DFT-r2SCAN gives cubic Na$_{3}$SeF [Pm$\bar{3}$m] an E$_{f}$ of -1.92 eV/atom.
HSE06, of the electrons alone, at long wavelengths predicts that trigonal HgAsO$_{3}$ [P$\bar{3}$1m] has an optical anisotropy Δn of 0.280 and an optical refractive index of 1.968.
r²SCAN with spin-orbit coupling gives rhombohedral SrPb$_{2}$As$_{2}$ [R$\bar{3}$m] an E$_{inv}$ (r2SCAN, negative for inverted bands) of -0.22 eV.
PBEsol, harmonic gives tetragonal KPdH$_{2}$ [P4/mmm] a lowest Γ-point optical phonon frequency (PBEsol, negative if imaginary) of 113 cm⁻¹, a GGA-PBEsol frequency of the top Gamma-point phonon excluding the LO shift of 1386 cm⁻¹, a lowest phonon frequency at cell-doubling q-points (PBEsol, negative if imaginary) of 60 cm⁻¹, a largest imaginary phonon frequency from PBEsol (shown as negative, 0 if none) of 0 cm⁻¹, a maximum phonon frequency (PBEsol) of 1594 cm⁻¹ and an average phonon wavenumber in GGA-PBEsol of 506 cm⁻¹.
r²SCAN+rVV10 gives tetragonal Y$_{2}$Tl$_{3}$O$_{2}$ [P4/mmm] an atomic volume of 22.2 Å3/atom.
DFT-r2SCAN gives tetragonal KScOF$_{2}$ [P4/mmm] a theoretical density of 3.25 g/cm3, a decomposition energy ΔE$_{d}$ (compound minus competing phases) of 111 meV atom⁻¹ and a cohesive energy of 5.45 eV/atom.
DFT-r2SCAN predicts that MgNbPt [F-43m] has a spectral width of the hyperbolic region of 0.00 eV, a chroma C* of 10, a CIELAB L* of 85, an a* value of -7, a colour coordinate b* of 7 and a smallest principal plasma frequency ħω_p of 4.15 eV.
DFT-r2SCAN gives orthorhombic Ho$_{2}$Ni$_{2}$AlB$_{6}$ [Cmmm] a theoretical density of 7.61 g/cm3, a decomposition energy ΔE$_{d}$ (compound minus competing phases) of 12 meV atom⁻¹ and an electronic density of states at the Fermi level N(E$_{F}$) of 0.34 per eV per atom.
DFT-r2SCAN predicts that cubic Mg$_{3}$Ir$_{4}$Ge [Im$\bar{3}$m] has an atomic volume of 14.2 Å3/atom.
DFT-r2SCAN predicts that tetragonal Pd$_{5}$InGe [P4/mmm] has an atomic volume of 16.1 Å3/atom.
DFT-PBE predicts that orthorhombic Ta$_{2}$Nb [Cmme] has a calculated band-gap energy of 0.00 eV.
DFT-r2SCAN predicts that trigonal BaPaNi$_{2}$P$_{2}$ [P$\bar{3}$m1] has an E$_{f}$ of -1.08 eV/atom.
DFT-r2SCAN predicts that Li3Al2 [R-3m] has a r2SCAN resistivity of a square wire of width 8 nm at room temperature of 28.3 micro-ohm cm.
DFT-r2SCAN predicts that orthorhombic ZnBe$_{2}$S$_{3}$ [Imm2] has a theoretical density of 3.11 g/cm3, a decomposition energy ΔE$_{d}$ (compound minus competing phases) of 17 meV atom⁻¹ and a cohesive energy of 4.11 eV/atom.
isotropic Eliashberg theory in PBEsol predicts that tetragonal Ta$_{2}$ReB$_{2}$ [P4/mbm] has an isotropic Migdal–Eliashberg critical temperature of 0.7 K.
DFT-r2SCAN predicts that tetragonal SrPt$_{3}$P [P4/nmm] has an E$_{f}$ of -0.94 eV/atom.